{"formula": "ScInPb6", "sg": "Fm-3m, No. 225", "xc": "r2SCAN+rVV10", "crystal density [g/cm3]": 10.38, "ΔE vs. competing phases [meV atom⁻¹]": 82, "cohesive energy E_c [eV/atom]": 3.26, "Fermi-level density of states [per eV per atom]": 0.57}